Simulation summary

an adlayer of atomic P on Al/Cu-terminated θ-CuAl2(101), 1.41 nm² cell by optB88-vdW//rev-vdW-DF2 (remark: not checked against measurements; the surface itself rearranges; at best metastable in rev-vdW-DF2; may be far too high, as forms that rebuild the surface were set aside) → mean energy of formation per adsorbate from PH<sub>3</sub>(g) and H<sub>2</sub>(g) at 14.9 per nm² -0.36 eV
adlayer of Cp on Al-terminated D023-ZrAl3(110), slab cell with a surface area of 1.47 nm² by RPBE//rev-vdW-DF2 (remark: not checked against measurements) → mean energy of formation per adsorbate from CH<sub>4</sub>(g) and H<sub>2</sub>(g) at 0.7 per nm² 6.12 eV, mean energy of formation per adsorbate from CH<sub>4</sub>(g) and H<sub>2</sub>(g) at 1.4 per nm² 6.17 eV, mean energy of formation per adsorbate from CH<sub>4</sub>(g) and H<sub>2</sub>(g) at 2.0 per nm² 6.25 eV, mean energy of formation per adsorbate from CH<sub>4</sub>(g) and H<sub>2</sub>(g) at 2.7 per nm² 6.41 eV, mean energy of formation per adsorbate from CH<sub>4</sub>(g) and H<sub>2</sub>(g) at 3.4 per nm² 6.64 eV, mean energy of formation per adsorbate from CH<sub>4</sub>(g) and H<sub>2</sub>(g) at 4.1 per nm² 6.83 eV
I adlayer on the mixed Al/Ru-terminated RuAl(110) surface, slab cell with a surface area of 1.01 nm² by optB88-vdW//rev-vdW-DF2 (remark: not checked against measurements) → E<sub>form</sub> per adsorbate (mean, 1.0 nm⁻², I2(g) reference) -2.10 eV, E<sub>form</sub> per adsorbate (mean, 2.0 nm⁻², I2(g) reference) -2.18 eV, E<sub>form</sub> per adsorbate (mean, 3.0 nm⁻², I2(g) reference) -2.15 eV, E<sub>form</sub> per adsorbate (mean, 3.9 nm⁻², I2(g) reference) -2.15 eV, E<sub>form</sub> per adsorbate (mean, 4.9 nm⁻², I2(g) reference) -2.03 eV, E<sub>form</sub> per adsorbate (mean, 5.9 nm⁻², I2(g) reference) -1.94 eV